Computed values

Within r²SCAN-D4//ωB97X-D3(BJ), the gas-phase dissociative electron attachment e⁻ + As(NEtMe)2(OH) → As(NEtMe)(OH)⁻ + NEtMe (remark: not checked against measurements) is found to have a thermochemical onset at 0 K of 1.52 eV. the gas-phase ion-pair formation e⁻ + CoCp(CO)(py) → CoCp(CO)⁻ + pyridine⁺ + e⁻ (py: pyridine) was studied in r²SCAN-D4//ωB97X-D3(BJ) (remark: not checked against measurements; a ground state's spin is unsure), where its thermochemical onset at 0 K equals 8.42 eV. Within ωB97M-V//ωB97X-D3(BJ), the gas-phase dissociative ionization e⁻ + MnCp(C2Me2)(CO) → MnCp(CO)⁺ + MeC≡CMe + 2 e⁻ (C2Me2: 2-butyne) (remark: not checked against measurements; a ground state's spin is unsure) is found to have a thermochemical onset at 0 K of 7.05 eV. Within CCSD(T)//ωB97X-D3(BJ), the gas-phase dissociative electron attachment e⁻ + SnCl3(NMe2) → SnCl2(NMe2)⁻ + Cl (remark: not checked against measurements) is found to have a thermochemical onset at 0 K of 0.16 eV. the gas-phase dissociative electron attachment e⁻ + TePhCl → TeCl⁻ + Ph was studied in r²SCAN-D4//ωB97X-D3(BJ) (remark: not checked against measurements), where its thermochemical onset at 0 K equals 0.25 eV. the gas-phase dissociative electron attachment e⁻ + Mg(OH)(dmap) → Mg(OH)⁻ + dmap (dmap: 1-dimethylamino-2-propoxo) was studied in ωB97M-V//ωB97X-D3(BJ) (remark: not checked against measurements), where its thermochemical onset at 0 K equals 3.72 eV. Within r²SCAN-D4//ωB97X-D3(BJ), the gas-phase ion-pair formation e⁻ + AsCl2(SMe) → AsCl2⁻ + SMe⁺ (rearranged) + e⁻ (remark: not checked against measurements; a ground state's spin is unsure) is found to have a thermochemical onset at 0 K of 8.79 eV. Within ωB97M-V//ωB97X-D3(BJ), the gas-phase dissociative electron attachment e⁻ + MgCp(tBu) → Mg(tBu) + Cp⁻ (remark: not checked against measurements) is found to have a thermochemical onset at 0 K of 1.80 eV. the gas-phase ion-pair formation e⁻ + Ni(OH)(iPr-amd) → Ni(iPr-amd)⁺ + OH⁻ + e⁻ (iPr-amd: N,N'-diisopropylacetamidinato) was studied in r²SCAN-D4//ωB97X-D3(BJ) (remark: not checked against measurements), where its thermochemical onset at 0 K equals 8.42 eV. Within B2GP-PLYP-D3(BJ)//ωB97X-D3(BJ), the gas-phase ion-pair formation e⁻ + La(NH2)(OiPr)2 → La(NH2)(OiPr)⁺ + OiPr⁻ + e⁻ (remark: not checked against measurements) is found to have a thermochemical onset at 0 K of 7.77 eV. Within CCSD(T)//ωB97X-D3(BJ), gas-phase dissociative attachment (e + GeF4(NH3) → NH3 + GeF4⁻) (remark: not checked against measurements) is found to have a thermochemical onset at 0 K of -0.56 eV. Within ωB97M-V//ωB97X-D3(BJ), the gas-phase dissociative electron attachment e⁻ + Cr(C2Me2)(CO)4 → Cr(C2Me2)(CO)3⁻ + CO (C2Me2: 2-butyne) (remark: not checked against measurements; the double hybrid and the other functionals disagree) is found to have a thermochemical onset at 0 K of -0.09 eV. Within CCSD(T)//ωB97X-D3(BJ), the gas-phase dissociative electron attachment e⁻ + SeMe(OSiMe3) → Se(OSiMe3)⁻ + CH3 (remark: not checked against measurements) is found to have a thermochemical onset at 0 K of 0.48 eV. the gas-phase dissociative electron attachment e⁻ + TaF5(NCMe) → TaF4(NCMe)⁻ (rearranged) + F (NCMe: acetonitrile) was studied in B2GP-PLYP-D3(BJ)//ωB97X-D3(BJ) (remark: not checked against measurements), where its thermochemical onset at 0 K equals 3.36 eV. the gas-phase dissociative electron attachment e⁻ + YCl2(OSiMe3) → YCl2 + OSiMe3⁻ was studied in r²SCAN-D4//ωB97X-D3(BJ) (remark: not checked against measurements), where its thermochemical onset at 0 K equals 2.87 eV. Within CCSD(T)//ωB97X-D3(BJ), the gas-phase dissociative electron attachment e⁻ + Mo(NtBu)F → Mo(NtBu) + F⁻ (remark: not checked against measurements; some of this molecule's thresholds have a large triples correction; a ground state's spin is unsure; spin-contaminated) is found to have a thermochemical onset at 0 K of 2.82 eV. gas-phase dissociative attachment (e + GeCl3(NCO) → NCO⁻ + GeCl3) was studied in CCSD(T)//ωB97X-D3(BJ) (remark: not checked against measurements), where its thermochemical onset at 0 K equals 0.44 eV. the gas-phase dissociative ionization e⁻ + PMe2(tBu) → PMe2⁺ + tBu + 2 e⁻ was studied in r²SCAN-D4//ωB97X-D3(BJ) (remark: not checked against measurements), where its thermochemical onset at 0 K equals 10.45 eV. the gas-phase dissociative ionization e⁻ + Ta(NtBu)F → TaF + NtBu⁺ (rearranged) + 2 e⁻ was studied in CCSD(T)//ωB97X-D3(BJ) (remark: not checked against measurements; spin-contaminated), where its thermochemical onset at 0 K equals 12.15 eV. the gas-phase dissociative ionization e⁻ + La(NMe2)3 → La(NMe2)2 + NMe2⁺ (rearranged) + 2 e⁻ was studied in B2GP-PLYP-D3(BJ)//ωB97X-D3(BJ) (remark: not checked against measurements), where its thermochemical onset at 0 K equals 9.15 eV. the gas-phase dissociative ionization e⁻ + FeCpEt(CO)2 → FeCp(CO)2⁺ + C2H5 + 2 e⁻ was studied in ωB97M-V//ωB97X-D3(BJ) (remark: not checked against measurements), where its thermochemical onset at 0 K equals 8.49 eV. the gas-phase ion-pair formation e⁻ + Cu(acac)(NMe3) → Cu(NMe3)⁺ + acac⁻ + e⁻ (acac: acetylacetonato) was studied in ωB97M-V//ωB97X-D3(BJ) (remark: not checked against measurements), where its thermochemical onset at 0 K equals 6.85 eV. the gas-phase dissociative ionization e⁻ + BMe2(OPh) → BMe(OPh)⁺ + CH3 + 2 e⁻ was studied in r²SCAN-D4//ωB97X-D3(BJ) (remark: not checked against measurements), where its thermochemical onset at 0 K equals 9.94 eV. the gas-phase dissociative electron attachment e⁻ + LaEt2(NH2) → LaEt2 + NH2⁻ was studied in B2GP-PLYP-D3(BJ)//ωB97X-D3(BJ) (remark: not checked against measurements), where its thermochemical onset at 0 K equals 3.41 eV.